Calculated properties

SrBiO(BO3) (C2/m, #12) by DFT-HSE06 => theoretical band gap 3.99 eV
hexagonal antiperovskite Ba3SbN (P63/mmc) by r2SCAN+rVV10 => hole mass (in the ab plane) 0.51 m_e, hole mass (along c) 0.19 m_e
TlInGaBr3 (P2_1/m, #11) by r2SCAN+rVV10 => formation energy -0.72 eV per atom
W5Al (Cmmm, #65) by DFT-r2SCAN => plasma frequency 3.95 eV, rms Fermi velocity 4.80 ×10⁵ m/s, resistivity times mean free path 16.1 ×10⁻¹⁶ Ω m², lowest plasma frequency 3.16 eV, highest plasma frequency 4.46 eV, resistivity times mean free path along best axis 12.9 ×10⁻¹⁶ Ω m²
Pd3In (Pmmn, #59) by DFT-r2SCAN => field gradient Vzz (In) -1.46 ×10²¹ V/m², field gradient's asymmetry (In) 0.08, quadrupole coupling size (In) 27.3 MHz, highest NQR line (In) 4.55 MHz
Sr2NBr (P6_3/mmc, #194) by r2SCAN+rVV10 => formation energy -1.56 eV per atom
Sr2PtAl7 (P-4m2, #115) by DFT-r2SCAN => absorption of a small sphere in water (400 to 700 nm) 13 μm²/μm³, absorption of a small sphere in water (700 to 1350 nm) 5.3 μm²/μm³
ZnSb2O6 (P4_2/mnm, #136) by DFT-r2SCAN => bulk modulus 197 GPa